Computed values

| formula | space group | system | theory | remark | result |
|---|---|---|---|---|---|
| Cd<sub>2</sub>RaP<sub>2</sub> (11-20) | P-3m1 | 11.0 Å thin film | N12-SX | - | ionization potential (IP) 3.91 eV |
| Au2Ag7 | P-62m | (10-10) surface, 13.7 Å film | HSE12s | doubtful | vacuum work function 4.39 eV |
| Cu<sub>3</sub>AsSSe<sub>3</sub> | Cm | substitutional Bi on the As site, sublattice concentration 1/4 | r²SCAN+SOC | doubtful: it includes the strain energy of another functional's geometry | ΔE<sub>sub</sub> 0.13 eV |
| CoRuHfSc | F-43m | substitutional Rh on the Co site, sublattice concentration 1/8 | HSE06 hybrid DFT | doubtful: the cells may be in different spin or electronic states, so their differences needn't come from the stated change | ΔE<sub>sub</sub> -5.76 eV |
| Cs<sub>2</sub>NH<sub>5</sub> | Cm | neutral H vacancy (site 1 of 4), 32-site supercell | RS-DDH | - | calculated widest gap in the density of states around E<sub>F</sub> 2.768 eV; calculated occupied-unoccupied gap 2.098 eV; net spin magnetization integrated over the cell 1 μB; maximum spin magnetic moment on a single atom 0.028 μB |
| WPd12Sn3 | P4/mmm | neutral W-on-Pd antisite (site 1 of 5), 32-atom cell, from the pure elements | r2SCAN meta-GGA | - | formation enthalpy 0.75 eV |
| orthorhombic K<sub>4</sub>ZnBi<sub>2</sub> | C222<sub>1</sub> | Te-on-Bi substitution, substitution level 1/8 | WC | doubtful: it includes the strain energy of another functional's geometry | ΔE<sub>sub</sub> -0.62 eV |
| ZnAu<sub>2</sub>Pt | P4mm | substitutional Mg on the Zn site, sublattice concentration 1/8 | HSE06 hybrid DFT | - | average DOS within approximately ±0.4 eV of the Fermi level 0.247 states/eV per atom |
| Ni<sub>3</sub>Pd (110) | P4/mmm | 5.5 Å thin film | r2SCAN meta-GGA | - | vacuum work function 4.87 eV |
| InSc<sub>4</sub>Y<sub>3</sub>N<sub>8</sub> | P-4m2 | substitutional O on the N site (site 2 of 4), sublattice concentration 1/16 | r2SCAN meta-GGA | - | cell parameter a 4.689 Å; lattice parameter c 9.298 Å; average distance from the dopant site to its 6 nearest neighbors 2.376 Å; ΔV/V (per-atom volumes) -0.351 % |
| MgMoSe4 | P2/c | - | AM05 | - | formation energy -0.45 eV/atom |
| Ni<sub>2</sub>PdIrSi<sub>2</sub> | P4mm | - | PBEsol+SOC | - | average DOS within approximately ±0.4 eV of the Fermi level 0.400 states/eV per atom |
| Al4Sb3P | P-43m | neutral Al vacancy, 32-atom cell | GGA-PBEsol | - | average outward displacement of the defect's nearest neighbors -0.254 Å; largest host-atom relaxation distance 0.333 Å |
| chalcopyrite CdGeAs2 | I-42d | P substituting for As, 1 in 16 | optPBE-vdW | doubtful: it includes the strain energy of another functional's geometry | ΔE<sub>sub</sub> -0.03 eV |
| Y<sub>8</sub>Ge<sub>5</sub>S | I-4 | neutral Y vacancy (3-fold site), 28-site supercell | r2SCAN meta-GGA | - | average outward displacement of the defect's nearest neighbors 0.176 Å; largest host-atom relaxation distance 0.406 Å |
| Ni<sub>4</sub>Co | I4/m | - | GGA-PBEsol | - | minimum optical phonon frequency ω<sub>min</sub> at the Γ point (imaginary modes negative) 212.8 1/cm |